Crystal, Symmetry, Case, Functional, Remark, Result
AgRh2Sr6, "P-31m, No. 162", "(10-10) surface plane, 12.7 Å thick film", r²SCAN+SOC, doubtful: it includes the strain energy of another functional's geometry, γ_surf 0.6 J m⁻²
Ag4Au4Sn, "I4/mmm, No. 139", -, PET-OMat-S (machine-learned potential), -, volume per atom 19 Å³ per atom